Computed values

crystal	system	functional	remark	core-level Ir 4f7/2 binding energy (from the Fermi level, calibrated to one measured line) [eV]	core-level Ir 4f7/2 binding-energy shift (relative to the substrate's own line) [eV]	initial-state part of the Ir 4f7/2 shift (relative to the substrate's own line) [eV]	final-state (screening) part of the Ir 4f7/2 shift (relative to the substrate's own line) [eV]
adsorbate-free Ir(111)	surface Ir atom (bonded to 9 Ir, and to Mo of the adsorbate; level with the adsorbate-free surface's top heavy atom) beside intact adsorbed MoOCl4, surface coverage 0.98 nm⁻²	r2SCAN ΔSCF on r2SCAN+rVV10 geometries	its lab check passed, but had no case like this; partly dissociated, with a bond stretched by over 18%; at best metastable, as a reacted form is lower	60.55	-0.26	-0.40	0.14